formation of [Cu(C2H4NO2)2]⁻ from [Cu(C2H4NO2)(H2O)] and C2H4NO2⁻ in aqueous solution with release of H2O, ligand, in any protonation state: glycinate by ωB97M-V/SMD//B3LYP-D4 with 12 explicit outer waters plus a DLPNO-CCSD(T) correction found without them (remark: the same calculation in ωB97M-V/SMD missed its lab check; the method's mean absolute error on like measurements is 2.3 log units) -> common logarithm of the equilibrium binding constant at 25 °C 6.0
reaction of [Ru(H2O)6]³⁺ with CN⁻ in water to give [Ru(CN)(H2O)5]²⁺ and H2O, ligand, in any protonation state: cyanide by PBE0-D3(BJ)/SMD//B3LYP-D4 with no outer waters (remark: the same calculation in ωB97M-V/SMD missed its lab check; the method's mean absolute error on like measurements is 8.8 log units) -> common logarithm of the equilibrium binding constant at 25 °C 30.5
reaction [Al(H2O)6]³⁺ + C6H15NO3 ⇌ [Al(C6H16NO3)(OH)(H2O)4]³⁺ + H2O in aqueous solution, ligand, in any protonation state: triethanolamine by ωB97M-V/SMD//B3LYP-D4 with no outer waters (remark: this method missed its lab check; the method's mean absolute error on like measurements is 8.1 log units) -> common logarithm of the equilibrium binding constant at 25 °C 12.0, ΔG°_rxn(25 °C) -68.5 kJ mol⁻¹
the aqueous equilibrium [In(C2O4)(H2O)4]⁺ + C2O4²⁻ ⇌ [In(C2O4)2(H2O)2]⁻ + 2 H2O, ligand, in any protonation state: oxalate by PBE0-D3(BJ)/SMD//B3LYP-D4 with 12 explicit outer waters (remark: the same calculation in ωB97M-V/SMD missed its lab check; the method's mean absolute error on like measurements is 2.2 log units) -> common logarithm of the equilibrium binding constant at 25 °C 3.5
the aqueous equilibrium [Co(H2O)6]³⁺ + C2H3N3 ⇌ [Co(C2H3N3)(H2O)5]³⁺ + H2O, ligand, in any protonation state: 1,2,4-triazole by LC-ωPBE-D3(BJ)/SMD//B3LYP-D4 with no outer waters (remark: the same calculation in ωB97M-V/SMD missed its lab check; the method's mean absolute error on like measurements is 8.8 log units) -> common logarithm of the equilibrium binding constant at 25 °C 9.6
ligand substitution [Zn(H2O)6]²⁺ + C2H2N3⁻ ⇄ [Zn(C2H2N3)(H2O)5]⁺ + H2O in aqueous medium, ligand, in any protonation state: 1,2,4-triazole by PBE0-D3(BJ)/SMD//B3LYP-D4 with 12 explicit outer waters (remark: the same calculation in ωB97M-V/SMD missed its lab check; the method's mean absolute error on like measurements is 2.2 log units) -> common logarithm of the equilibrium binding constant at 25 °C 5.7
[Zn(NH3)5]²⁺ + NH3 = [Zn(NH3)6]²⁺ (aqueous) by DLPNO-CCSD(T)/CBS//B3LYP-D4 plus ωB97M-V/SMD solvation with no outer waters (remark: the same calculation in ωB97M-V/SMD missed its lab check; the method's mean absolute error on like measurements is 9.5 log units) -> common logarithm of the equilibrium binding constant at 25 °C -2.2
the aqueous equilibrium [Ba(H2O)9]²⁺ + C2H3O2⁻ ⇌ [Ba(C2H3O2)(H2O)7]⁺ + 2 H2O, ligand, in any protonation state: acetate by r2SCAN-D4/SMD//B3LYP-D4 with no outer waters (remark: the same calculation in ωB97M-V/SMD missed its lab check; the method's mean absolute error on like measurements is 8.8 log units) -> common logarithm of the equilibrium binding constant at 25 °C 3.8
ligand substitution [Ru(H2O)6]²⁺ + C3H3N2⁻ ⇄ [Ru(C3H4N2)(OH)(H2O)4]⁺ + H2O in aqueous medium, ligand, in any protonation state: imidazole by r2SCAN-D4/SMD//B3LYP-D4 with 12 explicit outer waters (remark: the same calculation in ωB97M-V/SMD missed its lab check; the method's mean absolute error on like measurements is 1.9 log units; a structure keeps a stray imaginary mode) -> common logarithm of the equilibrium binding constant at 25 °C 21.1
aqueous equilibrium [HfF4(H2O)2] + F⁻ ⇌ [HfF5(H2O)2]⁻ by r2SCAN-D4/SMD//B3LYP-D4 with 12 explicit outer waters (remark: the same calculation in ωB97M-V/SMD missed its lab check; the method's mean absolute error on like measurements is 1.9 log units) -> common logarithm of the equilibrium binding constant at 25 °C 5.1
[InCl(H2O)5]²⁺ + Cl⁻ = [InCl2(H2O)4]⁺ + H2O in aqueous solution by ωB97M-V/SMD//B3LYP-D4 with 12 explicit outer waters (remark: this method missed its lab check; the method's mean absolute error on like measurements is 1.8 log units) -> common logarithm of the equilibrium binding constant at 25 °C 5.0, ΔG°_rxn(25 °C) -28.3 kJ mol⁻¹
the aqueous equilibrium [Ce(H2O)8]³⁺ + SO4²⁻ ⇌ [Ce(SO4)(H2O)7]⁺ + H2O, ligand, in any protonation state: sulfate by ωB97M-V/C-PCM//B3LYP-D4 with no outer waters (remark: the same calculation in ωB97M-V/SMD missed its lab check) -> common logarithm of the equilibrium binding constant at 25 °C 19.7
ligand-exchange equilibrium [Al(H2O)6]³⁺ + SO3²⁻ ⇄ [Al(SO3)(H2O)5]⁺ + H2O in aqueous medium, ligand, in any protonation state: sulfite by r2SCAN-D4/SMD//B3LYP-D4 with 12 explicit outer waters (remark: the same calculation in ωB97M-V/SMD missed its lab check; the method's mean absolute error on like measurements is 1.9 log units) -> common logarithm of the equilibrium binding constant at 25 °C 9.1
reaction [La(H2O)9]³⁺ + NO3⁻ ⇌ [La(NO3)(H2O)7]²⁺ + 2 H2O in aqueous solution, ligand, in any protonation state: nitrate by PBE0-D3(BJ)/SMD//B3LYP-D4 with no outer waters (remark: the same calculation in ωB97M-V/SMD missed its lab check; the method's mean absolute error on like measurements is 8.8 log units) -> common logarithm of the equilibrium binding constant at 25 °C 1.3
the aqueous equilibrium [Cu(H2O)4]⁺ + C3H6NO3⁻ ⇌ [Cu(C3H6NO3)(H2O)2] + 2 H2O, ligand, in any protonation state: L-serinate by r2SCAN-D4/SMD//B3LYP-D4 with no outer waters (remark: the same calculation in ωB97M-V/SMD missed its lab check; the method's mean absolute error on like measurements is 8.8 log units; a structure keeps a stray imaginary mode) -> common logarithm of the equilibrium binding constant at 25 °C 11.6
ligand substitution [Pd(H2O)4]²⁺ + C2H2N3⁻ ⇄ [Pd(C2H3N3)(OH)(H2O)2]⁺ + H2O in aqueous medium, ligand, in any protonation state: 1,2,4-triazole by PBE0-D3(BJ)/SMD//B3LYP-D4 with no outer waters (remark: the same calculation in ωB97M-V/SMD missed its lab check; the method's mean absolute error on like measurements is 8.8 log units) -> common logarithm of the equilibrium binding constant at 25 °C 26.0
reaction of [Pt(H2O)4]²⁺ with C5H7O2⁻ in water to give [Pt(C5H7O2)(H2O)2]⁺ and 2 H2O, ligand, in any protonation state: acetylacetonate by ωB97M-V/C-PCM//B3LYP-D4 with no outer waters (remark: the same calculation in ωB97M-V/SMD missed its lab check) -> common logarithm of the equilibrium binding constant at 25 °C 37.1
reaction of [Ga(H2O)6]³⁺ with C3H3N2⁻ in water to give [Ga(C3H4N2)(OH)(H2O)4]²⁺ and H2O, ligand, in any protonation state: pyrazole by PBE0-D3(BJ)/SMD//B3LYP-D4 with 12 explicit outer waters (remark: the same calculation in ωB97M-V/SMD missed its lab check; the method's mean absolute error on like measurements is 2.2 log units) -> common logarithm of the equilibrium binding constant at 25 °C 13.4
the aqueous equilibrium [Co(H2O)6]³⁺ + NH3 ⇌ [Co(NH3)(H2O)5]³⁺ + H2O by PBE0-D3(BJ)/SMD//B3LYP-D4 with no outer waters (remark: the same calculation in ωB97M-V/SMD missed its lab check; the method's mean absolute error on like measurements is 8.8 log units) -> common logarithm of the equilibrium binding constant at 25 °C 12.9
aqueous complexation reaction [Pt(H2O)4]2+ + C6H5N3 = [Pt(C6H5N3)(H2O)3]2+ + H2O, ligand, in any protonation state: benzotriazole by PBE0-D3(BJ)/SMD//B3LYP-D4 with 12 explicit outer waters (remark: the same calculation in ωB97M-V/SMD missed its lab check; the method's mean absolute error on like measurements is 2.2 log units) -> common logarithm of the equilibrium binding constant at 25 °C 11.5
the aqueous equilibrium [In(H2O)6]³⁺ + C2H3O2⁻ ⇌ [In(C2H3O2)(H2O)5]²⁺ + H2O, ligand, in any protonation state: acetate by PBE0-D3(BJ)/SMD//B3LYP-D4 with 12 explicit outer waters (remark: the same calculation in ωB97M-V/SMD missed its lab check; the method's mean absolute error on like measurements is 2.2 log units) -> common logarithm of the equilibrium binding constant at 25 °C 3.7
reaction [Sr(H2O)9]²⁺ + NH2OH ⇌ [Sr(NH2OH)(H2O)7]²⁺ + 2 H2O in aqueous solution, ligand, in any protonation state: hydroxylamine by PBE0-D3(BJ)/SMD//B3LYP-D4 with no outer waters (remark: the same calculation in ωB97M-V/SMD missed its lab check; the method's mean absolute error on like measurements is 8.8 log units) -> common logarithm of the equilibrium binding constant at 25 °C 0.7
reaction of [Al(H2O)6]³⁺ with C2H4NO2⁻ in water to give [Al(C2H5NO2)(OH)(H2O)4]²⁺ and H2O, ligand, in any protonation state: glycinate by r2SCAN-D4/SMD//B3LYP-D4 with no outer waters (remark: the same calculation in ωB97M-V/SMD missed its lab check; the method's mean absolute error on like measurements is 8.8 log units) -> common logarithm of the equilibrium binding constant at 25 °C 20.2
ligand substitution [Pt(H2O)4]²⁺ + C2H3O2⁻ ⇄ [Pt(C2H3O2)(H2O)3]⁺ + H2O in aqueous medium, ligand, in any protonation state: acetate by ωB97M-V/SMD//B3LYP-D4 with 12 explicit outer waters (remark: this method missed its lab check; the method's mean absolute error on like measurements is 1.8 log units) -> common logarithm of the equilibrium binding constant at 25 °C 4.2, ΔG°_rxn(25 °C) -24.0 kJ mol⁻¹
the aqueous equilibrium [In(H2O)6]³⁺ + NO3⁻ ⇌ [In(NO3)(H2O)5]²⁺ + H2O, ligand, in any protonation state: nitrate by ωB97M-V/C-PCM//B3LYP-D4 with no outer waters (remark: the same calculation in ωB97M-V/SMD missed its lab check) -> common logarithm of the equilibrium binding constant at 25 °C 7.3
reaction [In(H2O)6]³⁺ + NH3 ⇌ [In(NH3)(H2O)5]³⁺ + H2O in aqueous solution by PBE0-D3(BJ)/SMD//B3LYP-D4 with 12 explicit outer waters (remark: the same calculation in ωB97M-V/SMD missed its lab check; the method's mean absolute error on like measurements is 2.2 log units) -> common logarithm of the equilibrium binding constant at 25 °C 7.1
aqueous complexation reaction [Fe(H2O)6]2+ + NH2OH = [Fe(NH2OH)(H2O)5]2+ + H2O, ligand, in any protonation state: hydroxylamine by ωB97M-V/C-PCM//B3LYP-D4 with no outer waters (remark: the same calculation in ωB97M-V/SMD missed its lab check) -> common logarithm of the equilibrium binding constant at 25 °C 1.2
the aqueous equilibrium [Ga(H2O)6]³⁺ + C2H6O7P2²⁻ ⇌ [Ga(C2H6O7P2)(H2O)4]⁺ + 2 H2O, ligand, in any protonation state: 1-hydroxyethane-1,1-diphosphonate by ωB97M-V/SMD//B3LYP-D4 with 12 explicit outer waters (remark: this method missed its lab check; the method's mean absolute error on like measurements is 1.8 log units) -> common logarithm of the equilibrium binding constant at 25 °C 7.7, ΔG°_rxn(25 °C) -43.9 kJ mol⁻¹
[CoF5(H2O)]²⁻(aq) + F⁻(aq) ⇌ [CoF6]³⁻(aq) + H2O by ωB97M-V/SMD//B3LYP-D4 with no outer waters (remark: this method missed its lab check; the method's mean absolute error on like measurements is 8.1 log units; a species may have a lower form) -> common logarithm of the equilibrium binding constant at 25 °C 4.9, ΔG°_rxn(25 °C) -28.1 kJ mol⁻¹
reaction of [Sr(H2O)9]²⁺ with H2PO4⁻ in water to give [Sr(H2PO4)(H2O)7]⁺ and 2 H2O, ligand, in any protonation state: phosphate by LC-ωPBE-D3(BJ)/SMD//B3LYP-D4 with no outer waters (remark: the same calculation in ωB97M-V/SMD missed its lab check; the method's mean absolute error on like measurements is 8.8 log units) -> common logarithm of the equilibrium binding constant at 25 °C 3.8
aqueous equilibrium [In(H2O)6]³⁺ + C6H5O7³⁻ ⇌ [In(C6H5O7)(H2O)3] + 3 H2O, ligand, in any protonation state: citrate by ωB97M-V/C-PCM//B3LYP-D4 with no outer waters (remark: the same calculation in ωB97M-V/SMD missed its lab check) -> common logarithm of the equilibrium binding constant at 25 °C 48.9
the aqueous equilibrium [Pt(H2O)4]²⁺ + C3H4N2 ⇌ [Pt(C3H4N2)(H2O)3]²⁺ + H2O, ligand, in any protonation state: imidazole by r2SCAN-D4/SMD//B3LYP-D4 with 12 explicit outer waters (remark: the same calculation in ωB97M-V/SMD missed its lab check; the method's mean absolute error on like measurements is 1.9 log units) -> common logarithm of the equilibrium binding constant at 25 °C 11.7